Simulation summary

1. Cd7Te8Zn [F-43m]: r²SCAN+rVV10 pressure derivative of the band gap 71.8 meV/GPa, theoretical slope of Eg versus the natural logarithm of volume -3.13 eV, bulk modulus of elasticity 43.6 GPa
2. Ba4MnRuO8 [Cmmm]: r²SCAN+U pressure derivative of the band gap -12.4 meV/GPa, theoretical slope of Eg versus the natural logarithm of volume 1.32 eV, theoretical hydrostatic deformation potential of the lowest direct gap (dE/d ln V) 4.87 eV, slope of ln(magnetic moment) vs. ln(volume) 0.29, bulk modulus of elasticity 106 GPa
3. YF3 [P63/mmc]: DFT-r2SCAN pressure derivative of the band gap 33.4 meV/GPa, theoretical slope of Eg versus the natural logarithm of volume -4.77 eV, theoretical hydrostatic deformation potential of the lowest direct gap (dE/d ln V) -5.53 eV, bulk modulus of elasticity 143 GPa
4. C11H14Cl2O [P21]: r²SCAN+rVV10 pressure derivative of the band gap -51.8 meV/GPa, theoretical slope of Eg versus the natural logarithm of volume 0.57 eV, theoretical hydrostatic deformation potential of the lowest direct gap (dE/d ln V) 0.41 eV, bulk modulus of elasticity 11.1 GPa